{"compound": "rhombohedral Mg7TeBr12", "space_group": "R-3, #148", "method": "r²SCAN+rVV10", "enthalpy of formation [eV/atom]": -1.59}
{"compound": "monoclinic HfTa11Si24", "space_group": "C2, #5", "method": "r²SCAN", "enthalpy of formation [eV/atom]": -0.46}
{"compound": "Ca35PdN12Te18", "space_group": "P1", "method": "r²SCAN", "enthalpy of formation [eV/atom]": -1.50}
{"compound": "Pd8Pt7NbF48", "space_group": "R-3", "method": "r²SCAN0", "enthalpy of formation [eV/atom]": -1.81}
{"compound": "trigonal YZr2N3", "space_group": "P-3m1, #164", "method": "r²SCAN", "enthalpy of formation [eV/atom]": -1.96}
{"compound": "tetragonal Bi2O2Te", "space_group": "I4/mmm, #139", "method": "r²SCAN+rVV10", "enthalpy of formation [eV/atom]": -1.01}
{"compound": "monoclinic Mg8Sn8Sb15Se", "space_group": "C2, #5", "method": "HSEsol", "enthalpy of formation [eV/atom]": -0.20}
{"compound": "orthorhombic HoSeBr", "space_group": "Pmmn, #59", "method": "HSE06+D3", "enthalpy of formation [eV/atom]": -2.13}
{"compound": "orthorhombic CuNi(CN)4", "space_group": "Cmcm, #63", "method": "r²SCAN+rVV10", "enthalpy of formation [eV/atom]": 0.38}
{"compound": "orthorhombic Ag2S", "space_group": "Cmcm, #63", "expt.": "Ag2S (P21/c): formation enthalpy = -32.6 kJ/mol", "method": "r²SCAN+rVV10", "enthalpy of formation [eV/atom]": -0.11}
{"compound": "triclinic YIn24Al7N32", "space_group": "P1, #1", "method": "r²SCANh", "enthalpy of formation [eV/atom]": -0.43}
{"compound": "monoclinic Ir3Si5", "space_group": "P2_1/c, #14", "method": "r²SCAN", "enthalpy of formation [eV/atom]": -0.67}
{"compound": "BaZnGeSe4", "space_group": "Ama2", "method": "r²SCAN+rVV10", "enthalpy of formation [eV/atom]": -1.11}
{"compound": "rhombohedral MgZrO3", "space_group": "R3c, #161", "method": "r²SCAN", "enthalpy of formation [eV/atom]": -3.40}
{"compound": "orthorhombic MgBeSe2", "space_group": "Pna2_1, #33", "method": "r²SCAN", "enthalpy of formation [eV/atom]": -1.17}
{"compound": "hexagonal Y3InN2", "space_group": "P6_3/mmc, #194", "method": "r²SCAN", "enthalpy of formation [eV/atom]": -1.47}